1. homogeneous gas reaction in which Rh(CH2CHCH2)(CO)2 oxidatively adds Si2H6 to afford Rh(CH2CHCH2)(SiH3)2(CO)2: PBE0-D3(BJ)//ωB97X-D3(BJ) (remark: the same calculation in ωB97M-V missed its lab check on transition metals' reaction enthalpies) 298 K reaction enthalpy -60.1 kJ mol⁻¹
2. amorphous SiO2 with 4.1 OH groups/nm², Cl atom (in Cl4HOSi2; bonded to Si; one of 4 alike) of the adsorbed product of the step O-Si(SiCl3)Cl2* + H2O → O-Si(SiCl3)Cl(OH)* + HCl (earlier: Si2Cl6 binds at O-H and loses Cl as HCl; SiCl3 = trichlorosilyl), areal coverage of 0.69 per square nanometer: HSE06 ΔSCF on r2SCAN+rVV10 geometries (remark: not checked against measurements; one small patch, and a learned potential made the glass; the surface is metastable, as it has a lower form; the product may have lower forms) ΔE_B(Cl 2p3/2) relative to Si-bonded Cl in Si2Cl6 gas -0.70 eV
3. reduced-density amorphous InGaZnO4 (ρ = 5.24 g cm⁻³), Zn atom (bonded to 3 O; to 4 O without the defect; 1.60 Å from the defect) at an O vacancy holding one H (charge -1; as H on metal; the missing O was bonded to 1 In, 2 Ga and 1 Zn; nearest metals Zn at 1.6 Å, In at 2.0 Å, Ga at 2.3 Å, In at 3.2 Å and Ga at 3.4 Å): HSE06 on r2SCAN geometries (remark: such values missed their lab check; a learned potential made the glass; it may ionize in a larger cell; metals trap two of the electrons, and in HSE06 such forms are almost never as stable as charge +1) ⁶⁷Zn C_Q 17.8 MHz
4. reaction Ru(dmbd)(CO)2* → Ru(dmbd)(CO)* + CO* on Ru(10-15), dmbd: 2,3-dimethylbutadiene: harmonic transition-state theory on rev-vdW-DF2 (remark: this method missed its lab check on barriers; a bond is so stretched that an adsorbate may be little more than its pieces; the barrier may be far too high, as the path may not begin at the reactant's lowest pose; the path may not begin at the reactant's pose) log10 of the forward rate coefficient in s⁻¹ at 200 °C 7.0, log10 of the forward rate coefficient in s⁻¹ at 300 °C 7.9, log10 of the forward rate coefficient in s⁻¹ at 400 °C 8.6
5. zinc-blende InAs [F-43m], H on As's site, charge +2, H relaxed off the site, like an interstitial beside a vacancy: DFT-HSE06 interatomic distance from H to each of its 2 nearest In among the neighbours of H and of its original site 2.08 Å, H–In stretching force constant for the 2 nearest In atoms among the neighbors of H and of its initial site 0.1 eV/Å², distance r(H–In) to the 3rd–4th nearest In (counting atoms neighbouring H or its initial position) 3.92 Å, longitudinal spring constant between hydrogen and its 3rd through 4th nearest indium atoms among the neighbors of its relaxed and initial positions -0.2 eV/Å²
6. half-Heusler MgCuSn: r2SCAN + SOC (remark: not checked against measurements) S_F, summed over both spins 28.1 Å⁻², Fermi velocity averaged over the Fermi surface 10.8 ×10⁵ m/s, g(E_F), electronic density of states per atom at the Fermi level 0.329 states/(eV atom)
7. intermediate in the aqueous cleavage of the Si-C bond of Si(OH)3-CH3 (a cluster model of a low-k organosilicate) by OH⁻, 3 further explicit waters, etchant at 1 mol/L, associative path; at this point: adduct: ωB97M-V/SMD//B3LYP-D4 Wiberg bond index of the Si–C bond to the leaving group 0.75, intrinsic atomic orbital (IAO) charge on the Si center 1.77 e, leaving-carbon IAO charge -0.92 e
8. bare (110) face of InP, surface In atom (bonded to 3 P, and to N of the adsorbate; 0.1 Å below the adsorbate-free surface's top heavy atom) beside the adsorbed product of the step SiMe3(NMe2) → SiMe3* + NMe2*, areal coverage of 0.68 per square nanometer: r2SCAN+rVV10 (remark: the product may have lower forms) minimum In–P bond length 2.53 Å, max. In-P bond distance 2.64 Å, bond length between surface In and adsorbate N 2.08 Å
9. tungsten disilicide [I4/mmm, no. 139], Li in solid solution, chemical potentials bounded by the elemental phases or spontaneous vacancy formation, competing compounds not considered: RPBE on r2SCAN geometries (remark: not checked against measurements; may not be converged with the cell's size; this route is in doubt) equilibrium activation energy for diffusion by the interstitial mechanism, relative to its most stable site (W-rich limit) 5.48 eV, equilibrium activation energy for diffusion by the interstitial mechanism, relative to its most stable site (Si-rich limit) 5.03 eV
10. the reaction Mo(EtCp)2* + O* → Mo(cyclo[C(CH2CH2)CHCHCHCH])(EtCp)* + OH* on Mo(110): RPBE//rev-vdW-DF2 activation energy relative to the separately adsorbed reactants 1.66 eV
11. dissociation of adsorbed AlI3 into adsorbed AlI2 and I on the Al/Co-terminated CoAl(110) surface: harmonic transition-state theory on RPBE//rev-vdW-DF2 (remark: an adsorbate has partly split; it probably has a faster way to split) log10 of the forward rate coefficient in s⁻¹ at 200 °C 11.2, log10 of the forward rate coefficient in s⁻¹ at 300 °C 11.4, log10 of the forward rate coefficient in s⁻¹ at 400 °C 11.6
12. amorphous Si3N4 surface with 4.3 NH2 nm⁻² and 4.3 NH nm⁻², reaction N-H* + Ru(tmm)(CO)3 → N-Ru(CO)3(tmm·H)* (Ru(tmm)(CO)3 = tricarbonyl(trimethylenemethane)ruthenium) at a full inhibitor layer of butyltrihydroxysilane (bound by Si(nBu)(OH)3 + NH2* → SiC4H11O3* + NH3; 3.4 per nm²), 1.16 nm² surface unit cell, gas-phase pressure of 10 Pa: transition-state theory on optB88-vdW//r2SCAN+rVV10 (remark: not checked against measurements; from a constrained structure, not a true saddle; its edge-sharing tetrahedra may be unusually reactive; one patch of a glass that a learned potential made; the slab has a lower form; with estimated vibrations) log k (base 10, k in s⁻¹) for the surface reaction from the adsorbed state at 250 °C -29.7
13. monoclinic HfO2 [P21/c], C on O's site next to interstitial Cu, in its lowest form at each charge: DFT-HSE06 (remark: the supercell may bias an open shell's anisotropy; not checked against measurements) minimum principal component of the elastic dipole tensor for q = 0 (positive = expansive) 9.7 eV, intermediate eigenvalue of the elastic dipole tensor in charge state 0 (positive for lattice expansion) 11.9 eV, elastic dipole tensor, max. principal value (q = 0, > 0 for expansion) 20.5 eV
14. aqueous reaction of H2O2 with GeF3-GeH3 (a model cluster for germanium) that oxidizes the Ge–Ge bond, with 3 extra water molecules treated explicitly, 1 mol L⁻¹ etchant, oxidation via a multistep mechanism: r2SCAN-D4/SMD//B3LYP-D4 (remark: this method missed its lab check; the vibrations don't confirm a saddle) TS2 free energy at 25 °C referenced to infinitely separated reactants (Ge-O bond forming, 2 H transfers) 57.4 kJ mol⁻¹
15. lutetium monosilicide [Cmcm, no. 63], monocrystalline, zero surface specularity, mean over crystallographic orientations: PBEsol + a Boltzmann size-effect model (remark: not checked against measurements; its bulk resistivity comes from a calculation that missed its lab check) thin-film resistivity at 295 K and 5 nm thickness 59.0 micro-ohm cm, thin-film resistivity at 295 K and 10 nm thickness 44.5 micro-ohm cm, thin-film resistivity at 295 K and 20 nm thickness 36.8 micro-ohm cm, thin-film resistivity at 295 K and 50 nm thickness 32.4 micro-ohm cm
16. Si-terminated C54-TiSi2(111) with one Ti atom 4.7 Å below the surface replaced by Ir, lattice parameters a < b < c: RPBE on rescaled rev-vdW-DF2 geometries (remark: the same calculation in rev-vdW-DF2 missed its lab check on pure metals; the clean surface is partly reconstructed) substitution energy E_sub (Ir on the Ti site, elemental solid reference states) 0.90 eV
17. alpha-Al2O3 [R-3c], interstitial Co, net spin 0 μB at charge -1 and 1 μB at charge -2: DD-r2SCAN (remark: a lower electronic state was found; such values missed their lab check) vertical electron photoionization energy of the defect in charge state -2 4.82 eV, vertical emission energy for radiative capture of a hole by the defect in charge state -2 5.33 eV
18. gaseous GeOCl, name: chlorooxogermanium: ωB97M-V//ωB97X-D3(BJ) (remark: not checked against measurements) AIE 9.52 eV, EA (vertical) 3.09 eV, adiabatic electron affinity (EA_a) 3.52 eV, anion vertical detachment energy 3.84 eV
19. acetic acid adsorbed on bare NiSi(010), in the setting Pnma, whose b is the shortest axis, coverage 0.89 per nm², reacted: split into C2H3O (on Ni and Si) and OH (on Si), 1 C-O bond opened: r2SCAN+rVV10 (remark: not checked against measurements; the thin slab distorts; the surface is metastable, as it has a lower form; other products may be lower) reaction energy for chemisorption from the gas, with reaction at the surface (negative = exothermic) -2.81 eV
20. aqueous oxidation of the Si-Si bond of SiH-Si under the dimer of a nine-atom cage cut from Si(100) and capped with H (a cluster model of silicon) by HO2⁻, with 3 extra water molecules treated explicitly, 1 mol L⁻¹ etchant, oxidation via a multistep mechanism: r2SCAN-D4/SMD//B3LYP-D4 (remark: this method missed its lab check; the change with temperature is unreliable) log10 of the Eyring rate constant per bond (s⁻¹) at 80 °C and 1 M etchant 7.3
21. AlN(0001) with three NH2 and one NH3 per four top-layer Al atoms, one on each, etch step *Al + *NH2 + HCl(g) + H2O(g) → *Al-Cl + H2O(g) + NH3(g) (HCl turning NH2 into NH3, with H2O as the proton's relay), surface unit cell of 1.00 nm²: RPBE//r2SCAN+rVV10 (remark: not checked against measurements; the polar slab has an unscreened field) activation energy from an intermediate 1.10 eV, TS energy relative to separated reactants 0.19 eV, reverse reaction barrier with the products still adsorbed 1.30 eV
22. sublimation Mg2(iPr-amd)4(s) → Mg2(iPr-amd)4(g), molecular crystal, space group C2/c, Z = 2 in the primitive cell: r2SCAN-D4//rev-vdW-DF2 (remark: the same calculation in rev-vdW-DF2 missed its lab check on differences between like compounds) electronic sublimation energy (no vibrational corrections) 147.3 kJ mol⁻¹, latent heat of sublimation at 298 K, estimated by subtracting 2RT from the static energy 142.4 kJ mol⁻¹, D4 term of the sublimation energy excluding zero-point and thermal effects 108.9 kJ mol⁻¹
23. gas-phase dissociative ionization e⁻ + Cu(nacnac)(PH3) → Cu(PH3)⁺ + nacnac + 2 e⁻, nacnac: N,N'-dimethyl-2,4-pentanediiminato: ωB97M-V//ωB97X-D3(BJ) (remark: not checked against measurements) thermochemical threshold E_th(0 K) 9.85 eV
24. gaseous Zn(Me-amd)2, name: bis(N,N'-dimethylacetamidinato)zinc: PBE0-D3(BJ)//ωB97X-D3(BJ) (remark: not checked against measurements) vertical IE 6.82 eV, AIE 6.79 eV
25. 3C-silicon carbide, strontium at the carbon position, charge state +4: HSE06 (partly with r2SCAN force constants) + T-matrix (remark: not checked against measurements; the defect's scattering is probably a little low; a weak resonance can come from the cell's size; from a small supercell, whose images affect the defect strongly; rough, as an atom is too loosely held to be harmonic) resonant frequency of phonon–defect scattering 1.3 THz
26. initial complex formed between SiCl4 and N2H4 in the gas phase before protolytic cleavage to SiCl3NHNH2 and HCl, singlet state: ωB97M-V//ωB97X-D3(BJ) (remark: not checked against measurements) enthalpy relative to the separated reactants at 298 K -25.4 kJ mol⁻¹
27. Hf-doped rutile TiO2 (1 Hf replacing Ti in 8 formula units), (110) film at +2% biaxial strain, space group Cm, the ideal rutile cell's axes a ≤ b: DFT (LDA) (remark: not checked against measurements; functionals disagree on whether it's polar; for one orientation of the dopants; the cell is polar, so this may be a frozen ferroelectric's response; its symmetry isn't settled; undoped rutile TiO2 comes out much too soft; includes local shifts around the defects) formal-charge ionic polarization 2.3 μC cm⁻²
28. cubic indium oxide, nitrogen at the oxygen position, charge 0, spin 1/2, about C1 symmetry, nucleus: In with 5 O at 2.14 to 2.27 Å and 1 N at 2.18 Å, 2.18 Å from the atom with the most spin: PBEsol on HSE06 geometries ¹¹⁵In nuclear quadrupole coupling constant -86.1 MHz, spin density integrated over the atom's Voronoi cell -0.005 electrons
29. diamond cubic silicon [Fd-3m, no. 227], substitutional nitrogen impurity, charge 0, spin 1/2, about C3v symmetry, nucleus: Si with 4 Si at 2.32 to 2.35 Å, 2.32 Å from the atom with the most spin, mean of 3 alike: DD-PBE0 on HSE06 geometries (remark: the isotropic part lacks core polarization) isotropic HFCC of ²⁹Si 7.95 MHz, anisotropic ²⁹Si hyperfine constant b (A∥ = a + 2b) -1.38 MHz
30. the reaction CH2CCH2* → CH2CCH* + H* on Cu(111): harmonic transition-state theory on rev-vdW-DF2 (remark: this method missed its lab check on barriers) log10 of the forward rate coefficient in s⁻¹ at 200 °C 3.4, log10 of the forward rate coefficient in s⁻¹ at 300 °C 5.1, log10 of the forward rate coefficient in s⁻¹ at 400 °C 6.4, log10(k_rev/s⁻¹) at 300 °C, per site at unit coverages 5.0, log10 of the reaction probability per gas-surface collision at 300 °C -6.6
31. gas-phase reaction CH3NCHC(CH2)OH → CH2CCHNCH2 + H2O: PBE0-D3(BJ) (remark: not checked against measurements) ΔH_298K of reaction 163.6 kJ mol⁻¹, Δ_rS(298 K, 1 bar) 163 J/(mol K)
32. wurtzite Al0.67Sc0.33N with Zn on 6.25% of the cation sites and compensating vacancies on 2.08% of the N sites, stress-free, one quasi-random Al29Sc16Zn3N47 cell, uniform polarization reversal through the layered hexagonal structure: r2SCAN+rVV10 (remark: not checked against measurements) polarization switching barrier 90.6 meV per formula unit, relative energy of the reversed state (initial state = 0, dopants not redistributed) 24.2 meV per formula unit